Computed values

compound  symmetry  functional  frequency of the lowest Γ-point optical mode (negative values denote imaginary frequencies) [1/cm]
BiMgLi  No. 186  PBEsol  43.22